Q: What does DFT-r2SCAN give for orthorhombic TaAsTe in Immm, #71?
A: The density is 10.01 g/cm³, the energy above competing phases is 102 meV/atom, the cohesive energy is 4.74 eV/atom and the states at Fermi level is 0.45 per eV per atom.

Task: estimate the DFT-r2SCAN result for monoclinic Zr$_{2}$CoSi in P2$_{1}$/m, #11 (spin polarization neglected).
Answer: density 6.46 g/cm³, cohesive energy 5.80 eV/atom and states at Fermi level 0.934 per eV per atom

Q: What does DFT-r2SCAN give for tetragonal LaMgNiN$_{3}$ in P4/nmm, #129?
A: The density is 5.45 g/cm³, the energy above competing phases is 271 meV/atom, the cohesive energy is 4.62 eV/atom and the states at Fermi level is 0.25 per eV per atom.

Task: estimate the DFT-r2SCAN result for MgInZrN3 in P2/c.
Answer: density 6.37 g/cm³, energy above competing phases 69 meV/atom and cohesive energy 5.06 eV/atom

Task: estimate the DFT-r2SCAN result for tetragonal MnNi$_{4}$Be$_{2}$Ga in P4/mmm, #123.
Answer: density 7.62 g/cm³, energy above competing phases 56 meV/atom and states at Fermi level 0.25 per eV per atom

Task: estimate the DFT-r2SCAN result for Co3Rh8Ga5 in Pm-3m.
Answer: density 10.58 g/cm³, energy above competing phases 7 meV/atom, cohesive energy 4.97 eV/atom and states at Fermi level 0.53 per eV per atom

As measured, GeTeS (β) has a density of 4.7 g/cm³ (after shock compression).
Q: What does r2SCAN+rVV10 give for monoclinic GeTeS in C2/c, #15?
A: The density is 4.23 g/cm³, the energy above competing phases is 165 meV/atom and the cohesive energy is 3.27 eV/atom.

Q: What does r2SCAN+U+rVV10 give for orthorhombic V$_{2}$MoO$_{7}$ in Fmmm, #69?
A: The density is 4.21 g/cm³ and the energy above competing phases is 45 meV/atom.